{"formula": "Mg2TiCo5B2", "sg": "P4/mbm", "xc": "r²SCAN", "magnetic moment [μB/atom]": 0.00}
{"formula": "Ti6NbBi", "sg": "Amm2", "xc": "r²SCAN", "magnetic moment [μB/atom]": 0.00}
{"formula": "La3GaAl3", "sg": "C2/m", "xc": "r²SCAN", "magnetic moment [μB/atom]": 0.16}
{"formula": "Rb2EuF6", "sg": "P-3m1", "xc": "r²SCAN", "magnetic moment [μB/atom]": 0.56}
{"formula": "Co4RuGa5", "sg": "P4/mmm", "xc": "r²SCAN", "magnetic moment [μB/atom]": 0.00}
{"formula": "TlNiPuF6", "sg": "P-31c", "xc": "r2SCAN+U", "magnetic moment [μB/atom]": 0.00}
{"formula": "NiRhPd2", "sg": "Cm", "xc": "r²SCAN", "magnetic moment [μB/atom]": 0.67}
{"formula": "Cd2MnSe3", "sg": "Cc", "xc": "r2SCAN+rVV10", "magnetic moment [μB/atom]": 0.00}
{"formula": "Rb2Mn3S4", "sg": "Ibam", "xc": "r2SCAN+rVV10", "magnetic moment [μB/atom]": 0.00}
{"formula": "Ti6MoIn", "sg": "R-3m", "xc": "r²SCAN", "magnetic moment [μB/atom]": 0.00}
{"formula": "Fe3NiRh2", "sg": "Cmmm", "xc": "r²SCAN", "magnetic moment [μB/atom]": 2.08}
{"formula": "RaAmF5", "sg": "C2/c", "xc": "r²SCAN", "magnetic moment [μB/atom]": 0.00}
{"formula": "RbLiUCl6", "sg": "P-31c", "xc": "r2SCAN+U", "magnetic moment [μB/atom]": 0.22}
{"formula": "Sr3Cr(BO3)3", "sg": "R-3", "xc": "r2SCAN+U", "magnetic moment [μB/atom]": 0.19}
{"formula": "BaRuTeO6", "sg": "P312", "xc": "r²SCAN", "magnetic moment [μB/atom]": 0.00}
{"formula": "Rb3Y3PaSe8", "sg": "R-3m", "xc": "r2SCAN+rVV10", "magnetic moment [μB/atom]": 0.00}